Calculated properties

1. wurtzite GaN in P63mc, As on N's site next to P on N's site, in its lowest form at each charge: HSE06 (remark: not checked against measurements) thermodynamic transition level ε(+1/0) relative to the valence band maximum at a hydrostatic volumetric strain of -1.5% 1.154 eV, thermodynamic transition level ε(+1/0) relative to the valence band maximum at a hydrostatic volumetric strain of +1.5% 1.111 eV, (+1/0) charge transition level above the VBM at -2% biaxial strain in the (001) plane 1.250 eV, (+1/0) charge transition level above the VBM at +2% biaxial strain in the (001) plane 0.902 eV, (+1/0) charge transition level above the VBM at -1% strain under uniaxial stress along [100], most favorable defect orientation 1.195 eV, (+1/0) charge transition level above the VBM at +1% strain under uniaxial stress along [100], most favorable defect orientation 1.118 eV
2. the reaction SiF3N(CH3)2* → SiF2N(CH3)2* + F* on Si-terminated ZrSi2(021) (axes c < a < b): harmonic transition-state theory on rev-vdW-DF2 (remark: this method missed its lab check on barriers) log10 of the forward rate constant in s⁻¹ at 200 °C 8.0, log10 of the forward rate constant in s⁻¹ at 300 °C 8.7, log10 of the forward rate constant in s⁻¹ at 400 °C 9.3, log10(k_rev/s⁻¹) at 300 °C, per site at unit coverages 2.7, log10 of the reactive uptake coefficient per gas-surface collision at T = 300 °C -3.9
3. amorphous In-Ga-O with In:Ga = 2:1, O atom (bonded to 3 In and 1 Ga; to 2 In and 1 Ga without the defect; 3.33 Å from the defect) at an O vacancy holding one H (charge -1; as H on metal; the missing O was bonded to 3 In and 1 Ga; nearest metals In at 1.9 Å, Ga at 2.1 Å, In at 2.1 Å, In at 2.6 Å and In at 3.3 Å): LAK on r²SCAN geometries (remark: such values missed their lab check; a learned potential made the glass; the structure isn't a minimum in HSE06; it may ionize in a larger cell; metals trap two of the electrons, and in HSE06 such forms are almost never as stable as charge +1) ¹⁷O quadrupole coupling C_Q (eQV_zz/h) 3.47 MHz
4. clean Ir(111), band of the bend of CH bonded to two C and Ir (mixed with the C-C stretch of CH bonded to two C and Ir; bend of CH bonded to two C and Ru; the 3rd highest in wavenumber of 5 such; 2 modes per cell) at the reacting site after the step RuCp2 → Ru(C5H5)* + C5H5*, 1.0 nm² cell: r²SCAN+rVV10 (remark: the product may have lower forms) weight of the assigned motion in the band 63 %
5. α-Al2O3 in R-3c, Mg on Al's site next to N on O's site, charge +3, spin 1/2, about C1 symmetry, nucleus: O with 1 N at 1.35 Å and 3 Al at 1.97 to 2.15 Å, 1.35 Å from the atom with the most spin: HSE06 ¹⁷O A-tensor eigenvalue of smallest magnitude 6.78 MHz, intermediate-magnitude principal value of the ¹⁷O hyperfine tensor 9.08 MHz, oxygen-17 hyperfine interaction tensor eigenvalue farthest from zero -51.2 MHz, core-polarization contribution to the ¹⁷O isotropic hyperfine coupling constant 13.6 MHz
6. the aqueous cleavage of the Ta-O bond of TaO(OH)2-OTaO(OH)2 (a cluster model of Ta2O5) by H2O2 (keeping its O-O bond), 3 further explicit waters, etchant at 1 mol/L, a path on which the metal first binds the new group: PBE0-D3(BJ)/SMD//B3LYP-D4 (remark: this method missed its lab check; includes the metal's uptake of water; the metal may hold too few waters; forms with a further bridge, which can be much lower, were left out) relative Gibbs free energy of transition state 4 at 25 °C (Ta–O bond cleavage and H transfer, separated reactants = 0) -29.1 kJ mol⁻¹
7. wurtzite aluminum nitride in #186, complex of Y at the Al position and a N interstitial, in its lowest form at each charge: HSE06 (remark: not checked against measurements) (+/0) charge transition level above the VBM 1.81 eV, linear pressure coefficient of ε(+1/0) − E_VBM -6 meV/GPa, pressure derivative of the (+1/0) level depth below the conduction-band minimum 50 meV/GPa
8. clean diamond(100) in the symmetric-dimer (2×1) structure, Si atom (in C2H6ClSi; bonded to 2 C and Cl, and to C of the surface) of reacted SiMe3Cl (split into C2H6ClSi (on C) and CH3 (on C)), coverage 0.99 per nm²: PBEsol ΔSCF on r²SCAN+rVV10 geometries (remark: its lab check passed, but had no case like this; other products may be lower) Si 2p3/2 binding energy (referenced to the vacuum level of the adsorbate-free surface, calibrated to one measured line) 106.64 eV
9. subsurface interstitial B under the TiN(100) surface, 1.4 B atoms/nm², most stable site 2.15 to 4.3 Å deep: rev-vdW-DF2 maximum atomic displacement d_max in the host 0.49 angstrom, strain energy in the host matrix 3.50 eV
10. magnesium oxide in #225, Ge at the Mg position, neutral: r²SCAN + T-matrix (remark: not checked against measurements) minimum resonant phonon-scattering frequency, sharp or broad, from the phase shifts δ(ω) 4.4 THz
11. amorphous InGaZnO4 (cooled at 270 K/ps), O atom (neighbours Ga at 1.86 Å (which has 4 O), Ga at 1.90 Å (4 O), Zn at 2.10 Å (4 O)), defect-free, quenched sample 8, 1 eV broadening, energy scale calibrated to ZnO's measured peak: r²SCAN with a full core hole (remark: such values missed their lab check; a learned potential made the glass) O K-edge XANES onset energy at σ = 0.25 Mb 532.50 eV, intensity-weighted mean energy of the O K-edge absorption (528–548 eV) 538.42 eV, O K-edge XANES peak energy (peak 1 of 2) 534.7 eV, O K-edge NEXAFS peak energy (2nd peak out of 2) 537.9 eV
12. clean Re(0001), ordered monolayer of the carboxylic acid C11H5F17O2 (R-COOH → RCOO* + ½ H2, R = 1H,1H,2H,2H-perfluorodecyl), 3.05 molecules per nm², 1 per cell: rev-vdW-DF2 (remark: this kind of calculation missed its lab check; such tilts were far too large) tail-group tilt (from surface normal) 46 °
13. A-lanthanum oxide, complex of Y at the La position and an O monovacancy, charge 0, on the O site with 6 La at 2.73 Å, atom: O with 5 La at 2.68 to 2.75 Å and 1 Y at 2.80 Å, 2.8 Å from the defect: r²SCAN ΔSCF (remark: such values missed their lab check) O 1s XPS chemical shift vs. the equivalent site in the defect-free crystal -0.06 eV, ΔEB(O 1s) relative to the perfect-crystal O site average -0.32 eV, initial-state contribution to the O 1s core-level shift relative to the same site in the perfect crystal -0.02 eV, ΔEB(O 1s) due to final-state effects (vs. the same site in the pristine host) -0.04 eV
14. BP (F-43m) with 6.25% of the B atoms replaced by Sn (2.7×10²¹ cm⁻³), periodic array of neutral dopants, at the undoped r2SCAN lattice, no spin-orbit coupling: r2SCAN (remark: not checked against measurements) penetration of the Fermi level into the conduction band of the impurity-free host with as many electrons in a uniform positive background 0.469 eV
15. Ti3AlC–monoclinic HfO2–Ti3AlC junction with all three layers (001)-oriented, N on O's site (1.7 Å into the monoclinic HfO2(001) from the electrode's outer plane; nearest its centre are N at 0.0 Å, Al at 1.9 Å and Hf at 2.0 Å) in a stack: PBEsol on r²SCAN geometries (remark: atoms' shifts narrowly missed their lab check; one small model of the interface; atoms move off their sites; the stack's own moments are left out) defect-induced Al 2p BE shift in the initial-state approximation (one atom, 1.9 Å from the defect center) 0.07 eV, defect-induced Hf 4f BE shift in the initial-state approximation (one atom, 2.0 Å from the defect center) -0.33 eV, defect-induced Hf 4f BE shift in the initial-state approximation (one atom, 2.1 Å from the defect center) -0.44 eV, defect-induced Ti 2p BE shift in the initial-state approximation (one atom, 2.2 Å from the defect center) -0.09 eV, initial-state O 1s core-level shift (CLS) in binding energy due to the defect for a single atom at 2.9 Å from its centre (lower in value of 2 inequivalent sites there) -0.16 eV, initial-state O 1s BE shift due to the defect for the atom with the higher of 2 distinct values 2.9 Å from its center 0.07 eV
16. OH⁻-mediated Si–O bond scission in the SiO2 model cluster SiF3-OSi(OH)3 in water, 1 further explicit water, etchant at 1 mol/L, associative path: ωB97M-V/SMD//B3LYP-D4 (remark: this method missed its lab check; the change with temperature is unreliable; with so few waters the barrier may be far off) Gibbs free energy barrier at 80 °C (largest rise from the reactants or any preceding minimum) 89.8 kJ mol⁻¹, log₁₀(k_TST/s⁻¹) per bond (80 °C, [etchant] = 1 M) -0.4
17. amorphous Ga-Zn-O with Ga:Zn = 1:1, O atom (neighbours Ga at 1.87 Å (which has 4 O), Ga at 1.88 Å (4 O), Ga at 2.03 Å (3 O); 2.61 Å from the defect) at an O vacancy holding one H (charge -1; as H on metal; the missing O was bonded to 2 Ga and 1 Zn; nearest metals Ga at 1.7 Å, Ga at 2.0 Å, Zn at 2.2 Å, Ga at 3.6 Å and Ga at 3.6 Å): r²SCAN ΔSCF (remark: not checked against measurements; a learned potential made the glass; metals trap two of the electrons; without the cell's charged background, about 0.2 eV higher per unit of positive charge) XPS chemical shift ΔEb of the O 1s level relative to its mean in the defect-free film -0.13 eV
18. 4-layer stack of WSi2N4 in AbBcBbA BcCaCcB CaAbAaC BcCaCcB stacking, sites lettered from the bottom, anions in capitals: HSE06-D3(BJ) on r²SCAN+rVV10 geometries (remark: not checked against measurements) electrostatic potential difference (vacuum above minus vacuum below) 129.9 mV, vertical electric polarisation P_2D (upwards taken as positive) 1.15 pC/m
19. alpha-quartz silica in #154, complex of Ge at the Si position and Mg at the Si position, charge -1, spin 1/2, about C1 symmetry, nucleus: Si with 4 O at 1.61 to 1.63 Å, 3.76 Å from the atom with the most spin: HSE06 (remark: HSE06, which gave the structure, may spread the hole too far) atomic spin population (Voronoi partitioning) 0.000 electrons, local s-channel spin population (PAW-sphere projection) -0.002 electrons, p-orbital spin population in the atom's PAW sphere -0.003 electrons, Nd↑ − Nd↓ in the atom's PAW sphere 0.004 electrons
20. parallel bilayer of GaSe-type AlS on GaS sliding from AbbA BccB to AbbA CaaC stacking, sites lettered from the bottom, anions in capitals, strained to a common lattice: HSE06-D3(BJ) on r²SCAN+rVV10 geometries (remark: not checked against measurements) change in the electrostatic potential offset (upper vacuum plateau minus lower) -6.0 mV, half the magnitude of the change in 2D out-of-plane polarization on switching 0.026 pC/m
21. H/Ge(111) at a coverage of one H on every top-layer Ge atom, etch step (*Ge)Si(OH)3 + HF(g) → *GeH + SiF(OH)3(g) (HF breaking the last Si-Ge back bond), 1.25 nm² cell: r²SCAN+rVV10 (remark: this method missed its lab check on barriers) Ea (from the adsorbed state) 1.50 eV, transition-state energy relative to the separated reactants 0.96 eV, E(TS) − E(adsorbed products) 2.37 eV
22. reaction Ru(EtCp)(dmpd)* + O* → Ru(EtCp)* + CH3C(CH2)CHC(CH3)CH2O* on Ru(0001) precovered with 7.5 O per nm², 1.59 nm² cell, dmpd: 2,4-dimethylpentadienyl: RPBE//rev-vdW-DF2 (remark: the barrier may be too low, as DFT didn't follow the whole path; the path may rise further; only an estimate, as no saddle converged) activation energy relative to the separately adsorbed reactants 3.14 eV
23. amorphous ZnSnO3, reaction Sn-O + NH3 → Sn-NH2 + H-O of one molecule with one Sn-O bond, lowest found in a search over such bonds: r²SCAN+rVV10 (remark: this method missed its lab check on reaction energies; a learned potential made the glass; the search is unsure in glasses with a metal; may be too high, as the bonds picked for it gave no value; the attacked bond doesn't fully break; includes a lasting rearrangement of the glass) reaction energy relative to the gas-phase molecule and the pristine glass (negative = exothermic) 0.34 eV
24. amorphous InGaZnO_x (In/Ga/Zn molar ratio 10/1/1), H atom (of a hydroxyl; nearest O at 0.979 and 1.93 Å; its O has In at 2.17 Å (which has 6 O), Ga at 2.28 Å (6 O), In at 2.35 Å (5 O)) at interstitial H (charge -1; as a hydroxyl; nearest metals In at 2.5 Å, In at 2.7 Å, In at 2.8 Å, Ga at 2.8 Å and Ga at 2.9 Å): r2SCAN (remark: such values missed their lab check, which had only other elements; a learned potential made the glass; it may ionize in a larger cell; metals trap two of the electrons, and in HSE06 such forms are almost never as stable as charge +1) ²H QCC (C_Q) 0.253 MHz, EFG tensor asymmetry 0.04
25. Mg/Hf co-substituted AlN in the layered hexagonal phase, kept flat, with cation-site fractions of 8.33% and 8.33%, respectively, clamped to the wurtzite phase's (0001) plane at -1% biaxial strain, one quasi-random Al40Mg4Hf4N48 cell: r²SCAN+rVV10 Bader charge of Al (average) 2.52 e, Bader charge of Mg (average) 1.70 e, Bader charge of Hf (average) 2.32 e, Bader charge of N (average) -2.44 e
26. Os2Al3 in I4/mmm, free-standing 2.2 nm thick (110) film, 10 atomic layers: RPBE on rescaled r²SCAN geometries (remark: not checked against measurements) energy per atom relative to the bulk crystal at 0 K 0.157 eV per atom, effective surface energy γ_eff at 0 K (excess energy per nominal area) 1.98 J m⁻²
27. amorphous In-Ga-Zn oxide (In:Ga:Zn = 1:3:6), Ga atom (bonded to 4 O at 1.83 to 1.87 Å), defect-free, quenched sample 8: r²SCAN with semicore states (remark: such values missed their lab check; a learned potential made the glass) quadrupole interaction constant C_Q of the ⁷¹Ga nucleus 15.2 MHz
28. Ga2O3 in the amorphous phase, O atom (bonded to 3 Ga at 1.82 to 2.00 Å) (the lower in coupling of 2 such), defect-free, quenched sample 7: r²SCAN with semicore states (remark: such values missed their lab check; a learned potential made the glass) ¹⁷O quadrupole coupling C_Q (eQV_zz/h) 5.91 MHz
29. palladium in #225, interstitial P diffusion: RPBE + harmonic transition-state theory on rescaled r²SCAN geometries and vibrations (remark: not checked against measurements; run without spin, though r2SCAN would give the crystal moments) base-10 logarithm of the diffusivity D (m²/s) at 100 °C -22.7, base-10 logarithm of the diffusivity D (m²/s) at 400 °C -15.1, base-10 logarithm of the diffusivity D (m²/s) at 800 °C -11.6, activation energy for diffusion from the Arrhenius slope at 400 °C 1.27 eV, base-10 logarithm of the Arrhenius prefactor for diffusion in m²/s at 400 °C -5.6
30. gaseous Y(EtCp)3, name: tris(ethylcyclopentadienyl)yttrium: G0W0@ωB97X-D3(BJ)//ωB97X-D3(BJ) (remark: not checked against measurements) vertical ionization energy from occupied level 7 (counted from the HOMO, degenerate levels as one) 13.0 eV, vertical ionization energy from occupied level 8 (counted from the HOMO, degenerate levels as one) 13.3 eV, vertical ionization energy from occupied level 9 (counted from the HOMO, degenerate levels as one) 13.4 eV, vertical ionization energy from occupied level 10 (counted from the HOMO, degenerate levels as one) 13.6 eV, vertical ionization energy from occupied level 11 (counted from the HOMO, degenerate levels as one) 14.4 eV, vertical ionization energy from occupied level 12 (counted from the HOMO, degenerate levels as one) 15.3 eV
31. the first transition state in the aqueous cleavage of the Si-C bond of Si(OH)3-CF3 (a cluster model of a low-k film, as made or after a plasma) by water, 3 further explicit waters, in pure water, associative path; at this point: Si-O forms: ωB97M-V/SMD//B3LYP-D4 Si–C(leaving group) Wiberg bond index 0.66, intrinsic atomic orbital partial charge on the central silicon atom 1.75 e, IAO partial charge of the leaving carbon atom 0.57 e, WBI of the forming Si–O bond 0.18
32. gallium phosphide in #216, zinc interstitial at the Ga-core 30-degree Shockley partial, Burgers vector 1/6⟨112⟩, line along ⟨110⟩, glide plane (111), core structure: glide set, with its core atoms paired along the line, one defect per 15.4 Å of line: r2SCAN (remark: this method missed its lab check in Si) segregation energy to the dislocation with EF at VBM + 0.42 eV, sign chosen so that positive means attraction 1.38 eV, segregation energy to the dislocation with EF at VBM + 1.47 eV, sign chosen so that positive means attraction 1.65 eV